Crystal & Case & Theory & Remark & Result \\
\hline
Si–O bond cleavage in Si(OSiH$_{3}$)$_{2}$Cl-OSiH$_{3}$ (a cluster model of SiO$_{2}$) by H$_{3}$PO$_{4}$ in aqueous solution & 1 M etchant, 3 more waters treated explicitly, associative channel & r²SCAN-D4/SMD//B3LYP-D4 & this method missed its lab check & Gibbs energy of the addition intermediate at 25 °C measured from the isolated reactants 35.1 kJ mol⁻¹; relative Gibbs energy of the post-reaction complex (25 °C, separated reactants as zero) 44.7 kJ mol⁻¹ \\
cleavage of the Ge-Ge linkage in Ge(OGeH$_{3}$)(GeH$_{3}$)$_{2}$-GeH$_{3}$, a cluster model of Ge beneath its native oxide, by aqueous OH⁻ & with 3 extra water molecules treated explicitly, 1 mol L⁻¹ etchant, direct pathway involving no adduct & r²SCAN-D4/SMD//B3LYP-D4 & this method missed its lab check; a structure keeps a stray imaginary mode & ΔG(INT) relative to isolated reactants (bond cleaved, new group on central atom, T = 25 °C) 57.6 kJ mol⁻¹ \\
Si–F bond-breaking reaction of Si(OH)$_{3}$-F with H$_{3}$PO$_{4}$ in water & 1 M etchant, 3 more waters treated explicitly, associative channel & ωB97M-V/C-PCM//B3LYP-D4 & this method missed its lab check & Gibbs energy of the addition intermediate at 25 °C measured from the isolated reactants 10.3 kJ mol⁻¹ \\